B3LYP run on sulvanite copper niobium selenide (No. 215) finished: formation energy = -0.7 eV/atom